First-principles data

We ran VASP (mBJ) on 1.5-micron-thick Al3InAsP3 with 1E15/cm³ doping and found that its voltage at breakdown is 97.8 V, its electron-initiated impact ionisation threshold is 3.60 eV and its electron drift velocity at the onset of breakdown is 0.605 10⁷ cm/s. We ran VASP (PBE) on hexagonal (2H) AlN of thickness 7 µm and dopant concentration 1·10¹⁶ cm⁻³ and found that its voltage at breakdown is 3390 V, its maximum electric field at breakdown is 5.60 MV/cm, its tunneling current density at breakdown (log10) is -5.44 A/cm² and its electron drift velocity at the onset of breakdown is 0.858 10⁷ cm/s. When 10 µm of 4H-AlGaN2, doped to 2e15 cm⁻³ is calculated with VASP (PBE), the voltage at breakdown is 2990 V, the tunneling current density at breakdown (log10) is -2.51 A/cm², the electron drift velocity at the onset of breakdown is 0.795 10⁷ cm/s and the hole-initiated impact ionisation threshold (Eth,h) is 3.78 eV. When 5-µm-thick wurtzite AlP doped at 1 × 10¹⁷ cm⁻³ is calculated with VASP (PBE), the voltage at breakdown is 30.1 V, the maximum electric field at breakdown is 1.06 MV/cm, the field for an electron ionization rate of 10⁴ cm⁻¹ is 0.628 MV/cm and the electron drift velocity at the onset of breakdown is 0.817 10⁷ cm/s. We ran VASP (mBJ) on 1.5 µm of Ga4AsP3, doped to 1e15 cm⁻³ and found that its voltage at breakdown is 73.8 V, its electron-initiated impact ionisation threshold is 3.42 eV and its electron drift velocity at the onset of breakdown is 0.624 10⁷ cm/s. We ran VASP (PBE) on 10 µm of 2H-GaN, doped to 1e16 cm⁻³ and found that its voltage at breakdown is 1000 V, its maximum electric field at breakdown is 1.97 MV/cm, its tunneling current density at breakdown (log10) is -1.86 A/cm², its electron drift velocity at the onset of breakdown is 1.10 10⁷ cm/s and its hole-initiated impact ionisation threshold (Eth,h) is 3.05 eV. We ran VASP (PBE) on SiC (3C polytype, 10 µm layer, dopant conc. 2E+15 cm⁻³) and found that its voltage at breakdown is 759 V, its electron drift velocity at the onset of breakdown is 1.58 10⁷ cm/s and its hole-initiated impact ionisation threshold (Eth,h) is 2.65 eV. We ran VASP (mBJ) on 0.95 µm of In4AsP3, doped to 1e15 cm⁻³ and found that its voltage at breakdown is 42.3 V, its tunneling current density at breakdown (log10) is -12.1 A/cm² and its electron drift velocity at the onset of breakdown is 0.512 10⁷ cm/s. We ran VASP (mBJ) on 1.5 µm of Ga2AsP, doped to 1e15 cm⁻³ and found that its voltage at breakdown is 67.2 V and its electron-initiated impact ionisation threshold is 3.16 eV. When a 10-µm-thick wurtzite GaInN2 drift layer doped at 6×10¹⁵ cm⁻³ is calculated with VASP (PBE), the voltage at breakdown is 38.5 V, the maximum electric field at breakdown is 0.297 MV/cm, the tunneling current density at breakdown (log10) is 4.10 A/cm², the field for an electron ionization rate of 10⁴ cm⁻¹ is 0.146 MV/cm and the electron drift velocity at the onset of breakdown is 3.31 10⁷ cm/s. We ran VASP (PBE) on 1.15 µm of Al3GaAs4, doped to 1e15 cm⁻³ and found that its voltage at breakdown is 42.2 V, its tunneling current density at breakdown (log10) is -19.3 A/cm² and its electron-initiated impact ionisation threshold is 2.77 eV. We ran PBE bands corrected to HSE06 with PBE electron-phonon scattering, in energy-diffusion and device equations on BN (3C polytype, 20 µm layer, dopant conc. 4E+15 cm⁻³) and found that its voltage at breakdown is 5930 V.